Computed values

| formula | symmetry | case | experimental value | theory | remark | enthalpy of formation [eV atom⁻¹] |
|---|---|---|---|---|---|---|
| rocksaline MgMoN2 | - | - | - | r2SCAN+D3(BJ) | - | -1.13 |
| CrIr2Pd | R-3m | - | - | hybrid DFT (HSE06) | doubtful: it includes the strain energy of another functional's geometry | 0.20 |
| tetragonal NbRh2Zn | I4/mmm | - | - | optB88-vdW | doubtful: it includes the strain energy of another functional's geometry | -0.53 |
| orthorhombic Ca3Al2Si2 | Immm | - | - | optPBE-vdW | doubtful: it includes the strain energy of another functional's geometry | -0.50 |
| trigonal Li2TiN2 | P-3m1 | - | - | GAM | - | -0.56 |
| monoclinic ZrTi2Sn2S10 | C2/m | - | - | r2SCAN+D3(BJ) | - | -1.19 |
| orthorhombic CdZn2Te3 | Imm2 | - | - | hybrid DFT (HSE06) | - | -0.61 |
| monoclinic Mg3MoN4 | C2/m | - | - | DFT (r2SCAN) | - | -0.97 |
| Be4CdTe5 | I-4m2 | - | - | PET-OMAD-S+D3(BJ) (machine-learned potential) | - | -0.26 |
| tetragonal CaHf4Zn5 | P4/mmm | - | - | TM | doubtful: it includes the strain energy of another functional's geometry | -0.18 |
| hexagonal Ti4ZnN3 | P6_3/mmc | - | - | DFT (LDA) | - | -1.92 |
| triclinic NaScAsPO7 | P1 | - | - | DFT-PBEsol | - | -2.35 |
| monoclinic ScNiAl4 | P2_1/m | - | - | DFT-PBEsol | doubtful: it relaxed to a cell whose proportions differ from the given one's by over 8% | -0.52 |
| tetragonal La5As4S | I4/mmm | - | - | DFT (r2SCAN) | - | -1.99 |
| SrCa2Te3 | Immm | - | - | hybrid DFT (HSE06) | - | -1.87 |
| monoclinic TaWS2Se2 | Cm | sheet, 1L | - | r2SCAN+SOC | doubtful: it includes the strain energy of another functional's geometry | -0.88 |
| tetragonal Rb2ZrCl4Br2 | I4/m | - | - | MS2 | doubtful: it includes the strain energy of another functional's geometry | -2.04 |
| SrY2F8 | C2 | - | - | SevenNet-0 (machine-learned potential) | - | -3.99 |
| Y6Lu2O | Fm-3m | - | - | DFT-PBEsol | - | -0.64 |
| tetragonal Ir3RhAl4 | I4/mmm | - | - | DFT (r2SCAN) | - | -1.07 |
| monoclinic Si2SSe3 | Cm | - | - | r2SCAN+D3(BJ) | - | -0.57 |
| CsI2Br | Pnma | - | - | PET-MAD-S 1.6 (machine-learned potential) | - | -1.23 |
| rhombohedral Ru2Pt3 | R-3m | - | - | r2SCAN+SOC | - | 0.00 |
| tetragonal Pb3Sn2S4Se | I4mm | - | - | DFT-PBEsol | - | -0.52 |
| TaTiRu4Rh2Al4 | I4mm | - | - | AM05 | doubtful: it includes the strain energy of another functional's geometry | -0.76 |
| rhombohedral Ni3CuAl3 | R3m | - | - | DFT (r2SCAN) | doubtful: it includes the strain energy of another functional's geometry | -0.08 |
| rhombohedral Mg2Pb3S3Se2 | R3m | - | - | DFT-PBEsol | - | -0.84 |
| orthorhombic Cu2SnS3 | Cmc2_1 | - | Cu2SnS3 (phase not stated): formation enthalpy -263.79 kJ/mol, or -0.45567 eV/atom (298 K, from measured reaction enthalpy plus reference data) | DFT-PBEsol | - | -0.36 |
| orthorhombic Ba3Ag5 | Cmcm | - | - | GAM | doubtful: it includes the strain energy of another functional's geometry | 0.00 |
| Sc4As3Se | Pm-3m | - | - | DFT (r2SCAN) | - | -1.72 |
| monoclinic Na2CdSiSe2S2 | C2 | - | - | AM05 | - | -0.86 |
| tetragonal Sc2BiO | P4/nmm | - | - | mBEEF | doubtful: it includes the strain energy of another functional's geometry | -1.94 |